* bare Mo(110), C atom (in C2H6N; bonded to 3 H and N; one of 2 alike) of the adsorbed product of the step Ti(NMe2)4 → Ti(NMe2)3* + NMe2*, coverage 0.89 per nm²: RPBE ΔSCF on r2SCAN+rVV10 geometries (remark: not checked against measurements; the product may have lower forms) Fermi-referenced C 1s BE plus the adsorbate-free surface's work function, minus the 1s BE of carbon bonded to 3 H and N in gas-phase TDMAT -0.92 eV
* AlH(CH3)2 + SiH2Cl2 → AlH(SiHCl2)(CH3) + CH4 (silylation, gas phase): CCSD(T)//ωB97X-D3(BJ) (remark: not checked against measurements) heat of reaction ΔH at 298 K -3.0 kJ mol⁻¹
* near-interface V_O, amorphous HfO2 on 1L WSe2, 2.5 Å into the amorphous HfO2 from interface 1, total charge +1, reaction: H in the O vacancy → the vacancy + H on a nearby anion: r2SCAN+rVV10 (remark: one path at one site in one model; not checked against measurements) E_a,fwd 2.29 eV, E_a,rev 0.08 eV, ΔE_rxn 2.21 eV
* WO2Cl2 surface species on an WSi2(112) slab (tetragonal, Si-terminated): r2SCAN+rVV10//rev-vdW-DF2 (remark: the same calculation in rev-vdW-DF2 missed its lab check on binding energies) ΔG of adsorption at 200 °C and a pressure of 10 Pa, harmonic adsorbate model -1.89 eV, ΔG of adsorption at 300 °C and a pressure of 10 Pa, harmonic adsorbate model -1.60 eV, ΔG of adsorption at 400 °C and a pressure of 10 Pa, harmonic adsorbate model -1.32 eV
* mono-F-terminated Si(100)-(2×1) (one F bonded to each dimer atom), etch step (*Si)2(*SiF)SiF + H(g) → (*Si)2SiHF + *SiF• (H• breaking the Si-Si dimer bond), cell area 1.18 nm²: ωB97M-V//r2SCAN+rVV10 (remark: not checked against measurements) energy change from the separated reactants to the product -1.41 eV
* 3R-MoS2 (R3m), Ni on Mo's site: DD-RSH-CAM (remark: less sure for a partly filled d or f shell; this method missed its lab check) charge-state transition level (-/0) referenced to the VBM 0.21 eV, charge-state transition level (-/0) under the CBM 1.17 eV, charge-state transition level (2-/-) referenced to the VBM 0.97 eV, charge-state transition level (2-/-) under the CBM 0.41 eV
* NI⁺ + I + 2e⁻ channel in electron ionization of gaseous NI2: PBE0-D3(BJ)//ωB97X-D3(BJ) (remark: not checked against measurements) thermochemical threshold E_th(0 K) 11.21 eV
* CH2C adsorbed on Si-terminated IrSi(011) (axes b < a < c): rev-vdW-DF2 nearest-neighbour C_ads–Ir_surf distance 1.97 angstrom, nearest-neighbour C_ads–Si_surf distance 2.03 angstrom, C-C bond length of the adsorbed species 1.44 angstrom, C–H bond distance in the adsorbate 1.10 angstrom
* a-Al2O3 slab with 7.2 surface OH per nm², reaction RuCpEt(CO)2 → Ru(C5H5)Et(CO)* + CO (RuCpEt(CO)2 = dicarbonyl(cyclopentadienyl)(ethyl)ruthenium), supercell area of 1.11 nm²: r2SCAN+rVV10 (remark: this method missed its lab check on barriers; one patch of a glass that a learned potential made; the slab has a lower form) transition-state energy relative to the separated reactants 1.22 eV
* CH3CCH/Cu(111) adsorption system: RPBE//rev-vdW-DF2 (remark: the same calculation in rev-vdW-DF2 missed its lab check on binding energies) ΔG of adsorption at 200 °C and a pressure of 10 Pa, harmonic adsorbate model 0.77 eV, ΔG of adsorption at 300 °C and a pressure of 10 Pa, harmonic adsorbate model 1.03 eV, ΔG of adsorption at 400 °C and a pressure of 10 Pa, harmonic adsorbate model 1.28 eV
* monoclinic ZrO2 (P21/c), Cr on Zr's site, net spin 2 μB at charge 0 and 3 μB at charge -1: DD-r2SCAN (remark: such values missed their lab check) emission bandwidth at 0 K for electron capture by a center of charge 0 0.66 eV
* 4H-silicon carbide, Si-site Cr, 4H polytype, charge 0, spin 1, on the quasi-cubic site of Si, about C3v symmetry, nucleus: Cr with 4 C at 1.94 to 1.97 Å, part of the defect and with the most spin: DD-PBE0 on HSE06 geometries (remark: not checked against measurements) ⁵³Cr quadrupolar coupling constant C_Q -2.98 MHz